Calculated properties

Formula & Symmetry & Functional & Result \\
\hline
Cs₃Bi₂NpS₆ & C2/m & r2SCAN+rVV10 shifted to the HSE06 gap & long-wavelength index of refraction 2.46; ε∞ 6.05; 589 nm refractive index 2.64; long-wavelength refractive-index anisotropy 0.139; birefringence at 589 nm 0.184; direct absorption onset at α = 1 μm⁻¹ 2.52 eV \\
Ca₂MgIr₄Sn₃ & P4̄m2 & r²SCAN & unscreened Drude plasma energy 3.58 eV; lowest principal unscreened plasma frequency 3.30 eV; lowest volume plasmon energy Ep 15.27 eV; −ε1/ε2 at 633 nm 0.18; solar absorptance of an opaque sample 42 %; luminous transmittance of a 10 nm thick film 27 % \\
C₆H₈N₁₀S₂Zn & P1̄ & r2SCAN+rVV10 & CBM effective mass 7.90 mₑ \\
Cr3S4 & Fd-3m & r²SCAN & theoretical band-gap energy 0.00 eV \\